Within r²SCAN, B trapped at a vacancy of Al in AuAl2 (Fm-3m) (B next to 7 Al and 1 Au, one Au atom moved from its own site to a site of Al) is found to have a shortest B-Al distance of 2.30 Å, a shortest B-Au distance of 2.33 Å and a distance of B from the nearest ideal Au site (a vacated one) of 0.21 Å.

interstitial B at the Σ5 (310)[001] symmetric tilt grain boundary in θ-CuAl2 (2.2 solute atoms per nm²) was studied in r²SCAN (remark: may include another fault beside the boundary), where its shortest B-Al distance equals 2.11 Å, its shortest B-Cu distance equals 2.20 Å, its Bader charge of the B solute equals -3.01 e and its expansion normal to the boundary, relative to the clean one equals 0.12 Å.

B diffusing interstitially in Al3Nb (I4/mmm, tetragonal) (at the highest saddle for diffusion within the (001) plane, B next to 4 Al and 2 Nb) was studied in r²SCAN, where its shortest B-Al distance equals 1.94 Å, its shortest B-Nb distance equals 2.19 Å, its distance of B from the nearest ideal Al site equals 1.43 Å and its length of B's hop equals 2.38 Å.